Calculated properties

According to DFT (r2SCAN), the Ca-Ir compound CaIr₃ in Cmcm has an E_form of -0.08 eV/atom.